Computed values

HSE06 gives a Te monovacancy in double perovskite Ba2CaTeO6 a transition level above valence band (+4/+3) of 0.17 eV and a transition level below conduction band (+4/+3) of 5.06 eV.
HSE06 predicts that a Pt interstitial in glassy O66.67Ti33.33 (site-averaged) (remark: this method failed its lab check; a learned potential made the glass) has a transition level above valence band (+1/0) of 2.69 eV, a transition level below conduction band (+1/0) of 1.55 eV, a transition level above valence band (+4/+2) of 1.62 eV, a transition level below conduction band (+4/+2) of 2.62 eV, a transition level above valence band (+2/0) of 3.06 eV and a transition level below conduction band (+2/0) of 1.18 eV.
HSE06 gives N substituting for Te in BaGaAlTe4 (P4/nbm) (remark: further charges may be stable) a transition level above valence band (0/-1) of 0.30 eV and a transition level below conduction band (0/-1) of 1.36 eV.
HSE06 predicts that a Te monovacancy in Cu2HgSiTe2Se2 (C2) has a transition level above valence band (0/-1) of 0.66 eV and a transition level below conduction band (0/-1) of 0.18 eV.
r²SCAN with HSE06 band edges gives Mn on Ca's site in Ba2CaC6O6N6 (R-3) (remark: further charges may be stable) a transition level above valence band (+2/+1) of 1.04 eV, a transition level below conduction band (+2/+1) of 4.98 eV, a transition level above valence band (+1/0) of 1.76 eV and a transition level below conduction band (+1/0) of 4.27 eV.
r²SCAN with HSE06 band edges gives an O monovacancy in Ba2ZnSi2O7 (C2/c) (Wyckoff position 8f (0.2, 0.16, 0.76)) (remark: further charges may be stable) a transition level above valence band (+2/0) of 2.70 eV and a transition level below conduction band (+2/0) of 3.22 eV.
DD-RSH-CAM predicts that S vacancy in RhSbS3 (Pnma) (site 4c at 0.17 0.25 0.49) has a transition level above valence band (+2/0) of 0.38 eV, a transition level below conduction band (+2/0) of 0.79 eV, a transition level above valence band (0/-2) of 0.66 eV and a transition level below conduction band (0/-2) of 0.52 eV.
r²SCAN with HSE06 band edges gives W substituting for Ta in wolframite-type scandium tantalate a transition level above valence band (-2/-3) of 5.13 eV and a transition level below conduction band (-2/-3) of 0.67 eV.